Calculated properties

Q: What does r2SCAN+U give for BaCa2CoF8 in P2/m?
A: The rate of change of the band gap with pressure is 12.4 meV/GPa, the calculated dE_g/d ln V is -0.95 eV, the calculated a_V (lowest direct gap) is -0.81 eV, the logarithmic derivative of the magnetic moment with respect to volume is 0.03 and the incompressibility K is 76.6 GPa.

Q: What does r2SCAN+rVV10 give for C₆H₄CuN₄O₂ in #14?
A: The rate of change of the band gap with pressure is 10.7 meV/GPa, the calculated dE_g/d ln V is -0.23 eV, the calculated a_V (lowest direct gap) is -0.39 eV, the logarithmic derivative of the magnetic moment with respect to volume is 0.04 and the incompressibility K is 21.6 GPa.

Q: What does r2SCAN+U give for Ba₄CeMn₃O₁₂ in #166?
A: The rate of change of the band gap with pressure is 38.7 meV/GPa, the calculated dE_g/d ln V is -4.81 eV, the calculated a_V (lowest direct gap) is -4.81 eV, the logarithmic derivative of the magnetic moment with respect to volume is 0.36 and the incompressibility K is 124 GPa.

Task: estimate the r2SCAN meta-GGA result for AgV₂O₆ in #15.
Answer: rate of change of the band gap with pressure -32.1 meV/GPa, calculated dE_g/d ln V 0.97 eV, calculated a_V (lowest direct gap) 0.07 eV, logarithmic derivative of the magnetic moment with respect to volume -0.13 and incompressibility K 30.3 GPa

Task: estimate the r2SCAN meta-GGA result for SrCu₂(BO₃)₂ in #121.
Answer: rate of change of the band gap with pressure 9.1 meV/GPa, calculated dE_g/d ln V -0.56 eV, calculated a_V (lowest direct gap) -0.56 eV, logarithmic derivative of the magnetic moment with respect to volume 0.03 and incompressibility K 60.9 GPa

Q: What does r2SCAN+U give for KNiPO4 in Pna21?
A: The rate of change of the band gap with pressure is -9.1 meV/GPa, the calculated dE_g/d ln V is 0.53 eV, the calculated a_V (lowest direct gap) is 0.46 eV, the logarithmic derivative of the magnetic moment with respect to volume is 0.03 and the incompressibility K is 58.9 GPa.

Q: What does r2SCAN+rVV10 give for YAsTe in #62?
A: The rate of change of the band gap with pressure is 1.1 meV/GPa, the calculated dE_g/d ln V is -0.08 eV, the calculated a_V (lowest direct gap) is -0.55 eV and the incompressibility K is 71.3 GPa.

Task: estimate the r2SCAN+U result for Li3Ni2OsO6 in C2/m.
Answer: rate of change of the band gap with pressure -5.1 meV/GPa, calculated dE_g/d ln V 0.62 eV, calculated a_V (lowest direct gap) 0.67 eV, logarithmic derivative of the magnetic moment with respect to volume 0.16 and incompressibility K 122 GPa

Q: What does r2SCAN+rVV10 give for Cs₂SnSe₃ in #12?
A: The rate of change of the band gap with pressure is 44.1 meV/GPa, the calculated dE_g/d ln V is -0.62 eV, the calculated a_V (lowest direct gap) is -0.62 eV and the incompressibility K is 14.0 GPa.

Task: estimate the r2SCAN meta-GGA result for NdEuCuS3 in Pnma (remark: 4f levels left out; 4f moments left out).
Answer: rate of change of the band gap with pressure -3.4 meV/GPa, calculated dE_g/d ln V 0.24 eV, calculated a_V (lowest direct gap) 0.22 eV, logarithmic derivative of the magnetic moment with respect to volume 0.05 and incompressibility K 71.9 GPa

Task: estimate the r2SCAN meta-GGA result for Zn3NF3 in Pm-3m.
Answer: rate of change of the band gap with pressure 27.3 meV/GPa, calculated dE_g/d ln V -3.93 eV, calculated a_V (lowest direct gap) -8.49 eV and incompressibility K 144 GPa

Q: What does r2SCAN+rVV10 give for RhTe6I3 in R-3c?
A: The rate of change of the band gap with pressure is -65.4 meV/GPa, the calculated dE_g/d ln V is 1.22 eV, the calculated a_V (lowest direct gap) is 1.22 eV and the incompressibility K is 18.7 GPa.

Q: What does r2SCAN+rVV10 give for InSbSe in #8?
A: The rate of change of the band gap with pressure is -4.9 meV/GPa, the calculated dE_g/d ln V is 0.15 eV, the calculated a_V (lowest direct gap) is -0.66 eV and the incompressibility K is 31.0 GPa.

Q: What does r2SCAN+rVV10 give for C₈H₈O₆Zn in #15?
A: The rate of change of the band gap with pressure is -56.7 meV/GPa, the calculated dE_g/d ln V is 1.60 eV, the calculated a_V (lowest direct gap) is 1.60 eV and the incompressibility K is 28.2 GPa.

Task: estimate the r2SCAN+U result for CsMo(SO₄)₂ in #147.
Answer: rate of change of the band gap with pressure 13.9 meV/GPa, calculated dE_g/d ln V -0.37 eV, calculated a_V (lowest direct gap) -1.40 eV, logarithmic derivative of the magnetic moment with respect to volume 0.00 and incompressibility K 26.5 GPa

Task: estimate the r2SCAN+U result for La₄MgMo₂O₁₂ in #2.
Answer: rate of change of the band gap with pressure -16.2 meV/GPa, calculated dE_g/d ln V 1.71 eV, calculated a_V (lowest direct gap) 1.67 eV, logarithmic derivative of the magnetic moment with respect to volume 0.33 and incompressibility K 106 GPa